With DFT (LDA), we obtain for orthorhombic BaSrSi4 [C2221] an energy of mixing ΔE_mix (reference states: BaSi2 and SrSi2, both in space group P4332) of 1.930 meV per atom.